Computed values

Ti3CN2 in C2/m, no. 12, chemically ordered, Immm | DFT (LDA) (remark: doubtful: it includes the strain energy of another functional's geometry) | energy relative to the ordered C2/c structure: 1.056 meV per atom